Compound, Symmetry, Case, Theory, Remark, Result
Mg, Im-3m, -, SevenNet-0 (machine-learned potential), -, c11 30.74 GPa; c12 33.31 GPa; c44 16.03 GPa
MoWCO, P3m1, -, PET-OMAD-S (machine-learned potential), -, c11 265.0 GPa; c12 187.8 GPa; c13 248.6 GPa; c33 486.5 GPa; c44 -36.74 GPa
nickel oxide (NiO), No. 216, -, r²SCAN, doubtful, c11 166.8 GPa; c12 177.0 GPa; c44 -26.66 GPa
O6 Ru1 Sr2 Ti1, No. 87, -, MACE-MPA-0 (machine-learned potential), -, c11 236.1 GPa; c12 107.2 GPa; c13 117.5 GPa; c33 257.5 GPa; c44 -53.45 GPa
Ba3 Cs2 Sr3, No. 160, -, PET-OMat-S (machine-learned potential), -, c11 14.93 GPa; c12 5.12 GPa; c13 2.79 GPa; c33 17.59 GPa; c44 2.59 GPa
Co2 Ru1 Si1, No. 225, -, MACE-MPA-0 (machine-learned potential), doubtful: the cell is unstable against strain in DFT, c11 160.6 GPa; c12 280.3 GPa; c44 -60.61 GPa
In2 S1 Se2, No. 187, -, MACE-MPA-0 (machine-learned potential), -, c11 83.42 GPa; c12 65.42 GPa; c13 25.37 GPa; c33 125.9 GPa; c44 -249.4 GPa
body-centered cubic silver, -, -, GFN1-xTB (tight binding), -, c11 98.24 GPa; c12 114.7 GPa; c44 45.66 GPa
Ag1 Bi1 O2, No. 99, -, DFT-LDA, doubtful: the cell is unstable against strain in DFT, c11 84.81 GPa; c12 158.7 GPa; c13 51.85 GPa; c33 63.15 GPa; c44 13.57 GPa
Al1 Bi1 La2 O6, No. 123, -, MACE-MPA-0 (machine-learned potential), -, c11 249.8 GPa; c12 154.5 GPa; c13 74.66 GPa; c33 278.9 GPa; c44 -31.77 GPa
CoRu, Pm-3m, -, MACE-MPA-0 (machine-learned potential), doubtful: the cell is unstable against strain in DFT, c11 217.0 GPa; c12 257.9 GPa; c44 180.0 GPa
Cu1 Ge4 Se3 Te2, No. 160, -, PET-OMAD-S (machine-learned potential), -, c11 63.94 GPa; c12 73.89 GPa; c13 39.50 GPa; c33 61.37 GPa; c44 -15.30 GPa
Nb1 O4 Ti1, No. 115, -, SevenNet-0 (machine-learned potential), -, c11 245.7 GPa; c12 210.1 GPa; c13 65.40 GPa; c33 167.3 GPa; c44 -25.54 GPa
AuTa, P4/mmm, on the lattice of AuCu, CHGNet 0.3.0 (machine-learned potential), -, c11 461.3 GPa; c12 373.2 GPa; c13 420.9 GPa; c33 417.0 GPa; c44 180.4 GPa
Eu1 Ge1 N2, No. 156, -, SevenNet-l3i5 (machine-learned potential), doubtful: it relaxed to a cell whose proportions differ from the given one's by over 8%, c11 99.57 GPa; c12 47.71 GPa; c13 42.55 GPa; c33 125.8 GPa; c44 -18.09 GPa
tantalum (Ta), No. 225, -, r²SCAN, doubtful: the cell is unstable against strain in DFT, c11 124.0 GPa; c12 234.6 GPa; c44 82.98 GPa